Simulation summary

crystal, space group, method, remark, result
Co2Al9 intermetallic, #14, r²SCAN, -, maximum phonon wavenumber 456 cm-1; ⟨ωph⟩ 254 cm-1; Debye temp. (from avg. phonon frequency) 488 K; largest phonon DOS gap 20 cm-1; zero-point energy 47.3 meV/atom; cV(298 K) 0.665 J/(g K)
calcium magnesium selenide Ca4MgSe5, #166, r2SCAN+rVV10, -, maximum phonon wavenumber 293 cm-1; frequency of the highest longitudinal optical (LO) mode at the Γ point 293 cm-1; ⟨ωph⟩ 157 cm-1; Debye temp. (from avg. phonon frequency) 302 K; largest phonon DOS gap 0 cm-1; zero-point energy 29.2 meV/atom
CuScGeTe3, Cmcm, r2SCAN+rVV10, "has imaginary modes; may be too low, without LO-TO splitting", maximum phonon wavenumber 245 cm-1
MgSeO3·6H2O, #146, r2SCAN+rVV10, -, maximum phonon wavenumber 3497 cm-1; frequency of the highest longitudinal optical (LO) mode at the Γ point 3497 cm-1; ⟨ωph⟩ 1058 cm-1; Debye temp. (from avg. phonon frequency) 2030 K; largest phonon DOS gap 1248 cm-1; zero-point energy 196.8 meV/atom